DFT results

Pb4CdS3Se2 (R3m) by HSE -> calculated E_gap 1.0 eV
NbS (P3m1, trigonal), substitutional Sc impurity at the Nb site (Sc_Nb), 1 in every 18 substituted by GGA-PBEsol -> DOS within ~0.4 eV of EF 0.566 states/eV per atom
ScOF (P41212, tetragonal), substitutional P impurity at the O site (P_O), 1 in every 16 substituted by GAM -> calculated occupied-unoccupied gap 1.119 eV
Co2Pt2NiRh2 (Pm) by GGA-PBEsol -> average distance from Ni to its 12 nearest neighbors 2.597 Å, average distance from Rh to its 12 nearest neighbors 2.653 Å
V12AlSn3 (Fm-3, cubic) by r²SCAN -> calculated density 7.001 g/cm^3, ⟨dNN⟩ 2.462 Å, lattice parameter a 9.808 Å, average distance from Sn to its 12 nearest neighbors 2.782 Å, average distance from Al to its 12 nearest neighbors 2.626 Å
Ta3Nb2Fe (Cmmm, orthorhombic) by r²SCAN -> ΔEf 0.1 eV/atom
alpha-PbO (P4/nmm, tetragonal), substitutional Ti impurity at the Pb site (Ti_Pb), 1 in every 16 substituted by r2SCAN+rVV10 -> substitution energy -2.3 eV
GaAl6BN8 (F-43m), neutral Al vacancy, 32-atom cell by HSE (remark: doubtful: the moment doesn't fit the electron count, so bands are partly filled on this k-mesh) -> calculated width of the largest electronic gap close to EF 2.121 eV, calculated occupied-unoccupied gap 0.000 eV, cell spin magnetic moment 0.500 μ_B, highest spin magnetic moment among all atomic sites 0.447 μ_B